r²SCAN gives wurtzite GaN with Zn on 12.5% of the cation sites and Mo on 4.17% of the cation sites (stress-free, one quasi-random Ga40Zn6Mo2N48 cell) (remark: the same calculation in r2SCAN+rVV10 missed its lab check) an ε_∞ perpendicular to c of 6.10 and an ε_zz^∞ (z ∥ c) of 6.43.
r²SCAN predicts that yttrium-doped wurtzite GaN (33.3% of cation sites) ((0001) film, +3% biaxial strain, one Ga32Y16N48 SQS, single-domain) (remark: the same calculation in r2SCAN+rVV10 missed its lab check) has an effective piezoelectric coefficient d33,f of a clamped film along the film normal of 11.13 pm/V.
HSE06 ΔSCF on r²SCAN+rVV10 geometries predicts that a C atom (in a molecule with no bond to the surface; bonded to 2 H and 2 C) of intact adsorbed EtCOOH on a-SiO2 (4.1 OH/nm²) (θ = 0.69 nm⁻²) (remark: not checked against measurements; one small patch, and a learned potential made the glass; the surface is metastable, as it has a lower form) has a core-level C 1s binding-energy shift (relative to C bonded to 2 H and 2 C in gaseous EtCOOH) of -0.86 eV.
transition-state theory on RPBE with r²SCAN+rVV10's prefactor predicts that a single Cu adatom on 1 ML pseudomorphic Mo/Ru(0001) (remark: not checked against measurements; the added element's arrangement is assumed; only a scale, as the barrier is under 3 kT) has a k_hop per path along the easiest direction (T = 100 °C) of 1.6e+11 s⁻¹, a k_hop per path along the easiest direction (T = 250 °C) of 3.2e+11 s⁻¹ and a k_hop per path along the easiest direction (T = 400 °C) of 4.7e+11 s⁻¹.
r²SCAN+rVV10 gives the reaction Hf(MeCp)2Me2 → Hf(MeCp)2Me* + Me* (Hf(MeCp)2Me2 = dimethylbis(methylcyclopentadienyl)hafnium) on amorphous Al2O3 with 7.2 OH per nm² (2.22 nm² cell) (remark: one patch of a glass that a learned potential made; the slab has a lower form) a Hf–O separation at the saddle point for the bond that forms of 2.27 angstrom, a C–Al separation at the saddle point for the bond that forms of 2.36 angstrom, a Hf–C separation at the saddle point for the bond that breaks of 2.64 angstrom and a TS imaginary frequency (lower bound) of 313 1/cm.
r²SCAN gives an O atom (neighbours Zn at 1.96 Å (which has 4 O), Zn at 2.01 Å (4 O), Zn at 2.04 Å (4 O), In at 2.27 Å (5 O); 2.68 Å from the defect) at interstitial H (charge 0; as H on metal; nearest metals Zn at 1.7 Å, Zn at 2.1 Å, Zn at 2.8 Å, Zn at 3.0 Å and Zn at 3.1 Å) in amorphous In-Zn oxide (In:Zn = 1:3) (remark: a learned potential made the glass; the structure isn't a minimum in HSE06; this form is never the stable one in HSE06) a s-like net spin within the atom's PAW radius of 0.003 electrons and a p-orbital spin population in the atom's PAW sphere of 0.068 electrons.
r²SCAN+rVV10//rev-vdW-DF2 gives the reaction iPr-dad* → CH3CH(CH2)NCHCHNCH(CH3)CH3* + H* on Ni-terminated δ-Ni2Si(100) (axes b < a < c) (iPr-dad: 1,4-diisopropyl-1,4-diazabutadiene) (remark: the same calculation in rev-vdW-DF2 missed its lab check) an activation barrier relative to the adsorbed reactant of 1.36 eV and an apparent activation energy relative to the gas-phase reactant of -1.76 eV.
r²SCAN+rVV10 predicts that the etch step (*Ge)(*GeH)2GeH + HF(g) + H2O(g) → (*Ge)(*GeH)GeHF + *GeH2 + H2O(g) (HF breaking the Ge-Ge chain bond, with H2O as the proton's relay) on Ge(110), with one H on each top Ge atom (1.36 nm² cell) (remark: not checked against measurements) has a simultaneous adsorption energy of both reactant molecules (below zero when bound) of -0.72 eV, a relative energy of the separated products (separated reactants = 0) of 0.55 eV, an energy of reaction from infinitely separated reactants to surface-bound products prior to desorption of 0.24 eV and a desorption energy of the gas-phase product of 0.30 eV.
ωB97M-V//ωB97X-D3(BJ) predicts that the gas-phase ion-pair formation e⁻ + AuMe(N2) → AuMe⁻ + N2⁺ + e⁻ (remark: not checked against measurements; unsure, as CCSD(T) disagrees) has a thermochemical threshold at 0 K of 15.99 eV.
rev-vdW-DF2 gives adsorbed CH3N(CH3)NH on Hf/N-terminated HfN(100) (remark: the program warned about an electronic state) a shortest adsorbate-to-substrate N–Hf bond distance of 2.15 angstrom, a C–N bond length in the adsorbate of 1.48 angstrom and an intramolecular N–N bond length of the adsorbed species of 1.45 angstrom.
HSE06 predicts that an N DB with two Si back bonds near the Si3N4/(001) Si interface (3.4 Å deep in a-Si3N4, measured from interface 1) (remark: one site in one model; one charge is only metastable; the glass itself may hold the carrier; this method missed its lab check) has a 0/-1 trap level above the silicon valence band edge of -0.29 eV.
HISS predicts that H interstitial in 3:1:1 (In:Ga:Zn) amorphous In-Ga-Zn oxide (168-atom model no. 5) (remark: a learned potential made the glass; not checked against measurements) has a charge transition level ε(+1/-1) below the CBM using the lowest-energy site of each charge state (-1 state restricted to the hydride) of -0.65 eV and a (+1/-1) charge transition level below the conduction band minimum, between the most stable site of each charge state of -0.22 eV.
r²SCAN on HSE06 geometries predicts that a hafnium–oxygen divacancy in HfZrO4 (Pc, #7) (polar orthorhombic phase, Hf and Zr in alternate (001) planes, charge -3, spin 1/2, on the O site with 2 Hf and 1 Zr at a mean 2.11 Å, about C1 symmetry, nucleus: Zr with 7 O at 2.04 to 2.28 Å, 3.55 Å from the atom with the most spin) (remark: not checked against measurements) has a C_Q(⁹¹Zr) of 22.0 MHz.
ωB97M-V/SMD//B3LYP-D4 gives the third transition state in the aqueous cleavage of the Si-O bond of Si(OPO(OH)2)(OSiH3)2-OSiH3 (a cluster model of SiO2) by HF with H3O⁺ (3 further explicit waters, etchant at 1 mol/L, its parts already together, associative path; at this point: Si-O breaks) a Si-O Wiberg bond order (bond to the leaving group) of 0.26, an IAO atomic charge at the Si centre of 1.95 e and an intrinsic atomic orbital (IAO) charge of the departing oxygen of -0.84 e.
HSE06 on r²SCAN geometries gives a Zn atom (neighbours O at 2.00, 2.01 and 2.03 Å; nearest metal Zn at 2.83 Å; 2.19 Å from the defect) at an O vacancy holding one H (charge 0; as H on metal; the missing O was bonded to 1 Ga and 3 Zn; nearest metals Zn at 1.8 Å, Ga at 1.9 Å, Zn at 2.2 Å, Zn at 2.7 Å and Zn at 3.5 Å) in amorphous In-Ga-Zn oxide (In:Ga:Zn = 1:3:6) (remark: a learned potential made the glass; it may ionize in a larger cell; this form is never the stable one in HSE06) a s-like net spin within the atom's PAW radius of 0.032 electrons, a p-orbital spin population in the atom's PAW sphere of 0.021 electrons and an on-site d spin population (PAW sphere) of 0.006 electrons.
ωB97X-D3(BJ) predicts that gaseous SnMe(NMe2)2 (name: bis(dimethylamido)(methyl)tin) has a lowest Hirshfeld spin population of any NMe2 ligand of 0.14 and a maximum Hirshfeld spin population on a single dimethylamido ligand of 0.21.
BEEF-vdW on rescaled rev-vdW-DF2 geometries gives the C54-TiSi2(111) slab with one Sb atom substituted at the Ti site 1.8 Å below its Si-terminated surface (unit cell with a < b < c, Sb leaves the site during geometry optimization) (remark: the same calculation in rev-vdW-DF2 missed its lab check on pure metals; the clean surface is partly reconstructed) a formation energy of substitutional Sb at the Ti site relative to SbH3(g) − 3/2 H2(g) and Ti(s) of 1.53 eV and a segregation energy relative to the equivalent site 4.7 Å below the surface (negative if this site is favored) of -2.28 eV.
r²SCAN+rVV10 predicts that MoF6 on clean Ir(111) (molecularly adsorbed at 0.98 per nm²) (remark: this method missed its lab check; partly dissociated, with a bond stretched by over 18%) has an adsorption energy (negative if bound) of -0.99 eV.
rev-vdW-DF2 predicts that a parallel MoS2 bilayer whose stacking order changes from AbA BcB to AbA CaC as one layer slides over the other (vertical pressure P_z = 0.5 GPa, site labels in bottom-up order, uppercase anions) (remark: not checked against measurements) has a lattice constant a (taken from the isolated layer and kept fixed) of 3.163 angstrom, a change in the electrostatic potential jump, upper minus lower vacuum of 141.7 mV, a reversible 2D polarisation P_⊥ (half the absolute change in perpendicular dipole moment per unit area) of 0.627 pC/m, a 2D elastic stiffness c11 (single layer) of 137.9 N/m and a 2D elastic stiffness c12 (single layer) of 32.2 N/m.
transition-state theory on r²SCAN+rVV10 predicts that the reaction Cl* + Si2H6 → H* + SiH2(SiH3)Cl on dimerized (100) face of Si0.5Ge0.5 (2×1 reconstruction, every dimer atom singly Cl-terminated) (1.22 nm² surface unit cell, gas-phase pressure of 10 Pa) (remark: this method missed its lab check on sticking probabilities; a lower path may exist; a lower, reacted state exists; one random arrangement of the alloy) has a log10 of net reaction events per site per second at 150 °C, disregarding competing reactions of -14.3, a log10 of net reaction events per site per second at 250 °C, disregarding competing reactions of -11.5, a log10 of net reaction events per site per second at 350 °C, disregarding competing reactions of -9.5 and a log10 of net reaction events per site per second at 450 °C, disregarding competing reactions of -8.1.
LDA on r²SCAN+rVV10 geometries gives a TiC(001)/P4mm-BaTiO3(001)/TiC(001) capacitor under short-circuit boundary conditions (16 cation planes thick, ending in TiO2 below and BaO above, rock-salt TiC strained to fit the film, abrupt single-domain model, at the bottom electrode) (remark: the same calculation in r2SCAN+rVV10 missed its lab check; the electrode is strained by up to 8.2%; a band edge may be pinned at the Fermi level; sensitive to the k-mesh; carriers spilled into the film in r2SCAN+rVV10, so barriers and fields reflect a pinned band edge, not the interface; includes any change in the interface's bonding) a change in electron Schottky barrier height on polarization reversal (P away from minus toward the electrode) of 0.78 eV.
B2GP-PLYP-D3(BJ)//ωB97X-D3(BJ) gives the gas-phase dissociative electron attachment e⁻ + RuCpEt(CO)2 → RuCpEt(CO)⁻ (rearranged) + CO (remark: not checked against measurements) a thermochemical threshold at 0 K of 0.99 eV.
HSE06 gives LuPtSn (P-62m, #189) (structure optimized with r2SCAN) a ρ₀λ product along a (constant mean free path approximation) of 49.3 ×10⁻¹⁶ Ω m², a ρλ along the c axis at constant λ of 14.0 ×10⁻¹⁶ Ω m² and a ρ_0λ from the directionally averaged conductivity in the constant-mean-free-path approximation of 26.7 ×10⁻¹⁶ Ω m².
r²SCAN+rVV10 gives the reaction Sn(OCH3)* + CH3OH(g) → Sn(OCH3)2* + H* (on O) at a top Sn atom (originally bonded to 5 O) on clean (110) facet of rutile-structured SnO2 (1.29 nm² slab cell) (remark: not checked against measurements; a state may be metastable; sensitive to the slab's thickness) a reaction energy ΔE for taking up the ligand of -0.05 eV.
r²SCAN on r²SCAN+rVV10 geometries gives a surface Mo atom (bonded to O and 10 Mo, and to O of the adsorbate; 1.1 Å below the adsorbate-free surface's top heavy atom) beside intact adsorbed SiMe3(OMe) on Mo(110)-(2×1)-O (θ = 1/2, 3-fold hollow sites) (θ = 0.89 nm⁻²) (remark: at best metastable, as a reacted form is lower) an initial-state Bader charge of Mo (no core hole) of 0.52 e and an atoms-in-molecules (AIM) charge on Mo with the core vacancy present and its charge counted of 0.09 e.
DD-PBE0 on HSE06 geometries gives a Mn-for-Ga substitution in InGaZnO4 (P2/m, #10) (Ga and Zn ordered in rows, charge +2, spin 1, about Cs symmetry, nucleus: In with 6 O at 2.13 to 2.28 Å, 3.61 Å from the atom with the most spin, mean of 2 alike) (remark: the sign means little, as η is near 1) a C_Q(¹¹⁵In) of 163 MHz.
PBE0-D3(BJ)//ωB97X-D3(BJ) predicts that the gas-phase reaction Ti(N(CH3)2)4 + Si(OH)(NH2)3 → Ti(OSi(NH2)3)(N(CH3)2)3 + HN(CH3)2 (second reactant: a molecular model of a silanol on nitride; surface modeled: silicon nitride) (remark: not checked against measurements) has a H(TS) − H(separated reactants) at 298 K on the singlet (S = 0) surface of -23.6 kJ mol⁻¹.
optB88-vdW//r²SCAN+rVV10 predicts that the reaction [C5H7O2]* + MoCl5 → Cl* + [C5H7O2]MoCl4 at a full inhibitor layer of acetylacetone (enol) (bound by Hacac + NH2* → C5H7O2* + NH3; 3.4 per nm²), less one molecule per cell, on amorphous Si3N4 with 4.3 NH2 and 4.3 NH per 100 Å² of surface (in-plane cell area 1.16 nm²) (remark: not checked against measurements; its edge-sharing tetrahedra may be unusually reactive; one patch of a glass that a learned potential made; the slab has a lower form) has a saddle-point energy relative to the isolated reactants of 1.56 eV, a ΔE‡ (from the adsorbed state) of 3.15 eV, an adsorbed-product state energy with respect to the isolated reactants of -0.41 eV and an overall energy change of reaction from isolated reactants to isolated products of -0.58 eV.
rev-vdW-DF2 on r²SCAN+rVV10 geometries predicts that the reaction Si-N + HF → Si-F + H-N of one molecule with one Si-N bond in amorphous SiOCN with 11% H (modelled as Si40O40N18C10H14) (at one 1.72 Å bond picked as typical, with the attacked Si bonded to 2 O and 2 N, and the leaving N to 3 Si at angles of 122° and 127° to the bond) (remark: barely checked against measurements; the glass is a bond-switching model; probably about 0.2 eV too low, to judge by coupled cluster on molecules; the attacked bond doesn't fully break) has an energy of the activated complex relative to the free gas and the bare glass of 0.89 eV and a ΔE‡ relative to the molecule's lowest minimum beside the bond of 1.24 eV.
LAK on r²SCAN geometries predicts that the O atom (of those within 4 Å) whose 1s level changes most at interstitial H (charge -1) in amorphous ternary oxide containing indium and gallium in a mole ratio of 3 to 1 (remark: such values missed their lab check; a learned potential made the glass; some sites aren't minima in HSE06; some sites include a lasting rearrangement of the glass; most sites probably have a lower form) has a mean abs(C_Q) of ¹⁷O over 16 sites of 4.02 MHz, a 16-site minimum of the magnitude of C_Q = eQV_zz/h for O-17 of 2.14 MHz, an upper end of the range of ¹⁷O C_Q magnitudes across 16 sites of 5.97 MHz, a 1σ variation over 16 sites in the unsigned ¹⁷O NMR quadrupolar coupling C_Q of 1.27 MHz, a 5-site mean of the magnitude of C_Q = eQV_zz/h for O-17 bound to 2 In and 1 Ga of 4.75 MHz and a size of the quadrupole coupling C_Q of ¹⁷O (mean over the 3 sites where it's bonded to 3 In) of 4.72 MHz.
scalar-relativistic Hartree-Fock predicts that a neutral Ag atom interacting with a neutral Os atom in vacuum (lowest state identified, atoms colliding head-on, vs. initial relative kinetic energy) (remark: not checked against measurements; lacks spin-orbit coupling, which matters here) has a r_min at 1 eV of 2.304 angstrom, a r_min at 3 eV of 2.085 angstrom, a r_min at 10 eV of 1.794 angstrom, a r_min at 30 eV of 1.516 angstrom and a r_min at 100 eV of 1.215 angstrom.
PBE0-D3(BJ)/SMD//B3LYP-D4 gives combined attack by HF(aq) and H3O⁺(aq) on the SiON model cluster Si(NHSiH3)2(OH)-OSiH3 with rupture of the Si–O bond (3 extra explicit H2O, [preassociated etchant] = 1 M, associative mechanism) (remark: this method missed its lab check) a ΔG of the reactant complex vs. separated reactants (25 °C) of 12.2 kJ mol⁻¹, a ΔG at 25 °C from the separated reactants to the first transition state (Si–F bond formation with hydrogen transfer) of 35.9 kJ mol⁻¹, a ΔG of the first intermediate (adduct) vs. separated reactants at 25 °C of -12.7 kJ mol⁻¹, a relative free energy of the second transition structure (H transfer) at 25 °C, with the sum of the isolated reactants set to zero of 1.3 kJ mol⁻¹, a Gibbs free energy of the second intermediate (adduct) relative to the separated reactants at 25 °C of -25.0 kJ mol⁻¹ and a Gibbs free energy of TS3 (Si-O bond formation) relative to the separated reactants at 25 °C of 2.8 kJ mol⁻¹.